DFT results

At the r²SCAN level, W solute atom at an Ir lattice site, coherent TB on (111), in iridium (Fm-3m, #225) shows a Bader charge of W (on the site nearest the fault plane) of 1.35 e, a distance from W to its nearest atom (on the site nearest the fault plane) of 2.695 Å, a Bader charge of W (far from the fault) of 1.36 e, a distance from W to its nearest atom (far from the fault) of 2.699 Å and a relaxation volume (far from the fault) of 1.3 Å³. According to r2SCAN on r2SCAN+rVV10 geometries, a surface W atom (bonded to 10 W, and to N of the adsorbate; 0.1 Å above the adsorbate-free surface's top heavy atom; one of 2 alike) beside intact adsorbed N2 on pristine tungsten (110) substrate (coverage 0.88 per nm²) has a Bader charge of W (ground state) of 0.33 e and a Bader charge of W (with the core hole, counting its charge) of -0.24 e. At the r²SCAN level, W on Si's site in Ti3SiC2 (P63/mmc) shows a Bader charge of W of -0.72 e, a magnetic moment of W of 0.0 μB, a relaxation volume of 5.6 Å³, a shortest W-Ti distance of 2.75 Å and a shortest W-Si distance of 2.82 Å. According to r²SCAN, W at an Ta site in a-Ru50Ta50 (mean over sites) (remark: a learned potential made the glass) has a Bader charge of W of 0.26 e, a Bader volume of W of 16.6 Å³, a magnetic moment of W of 0.0 μB and a distance from W to its nearest atom of 2.59 Å.